Simulation summary

[LDA] Hf2ZrC3 [Cmcm], -0.8% biaxial strain in the (001) plane: density of states N(E) averaged over approximately E_F ± 0.4 eV = 0.144 states/eV per atom
[r2SCAN] CoAg3Cu2Sn6 [P-3m1]: density of states N(E) averaged over approximately E_F ± 0.4 eV = 0.435 states/eV per atom
[WC] Ag9In2Sn [P-3m1]: density of states N(E) averaged over approximately E_F ± 0.4 eV = 0.290 states/eV per atom
[PBE] TaMoCo4 [P-6m2]: density of states N(E) averaged over approximately E_F ± 0.4 eV = 1.493 states/eV per atom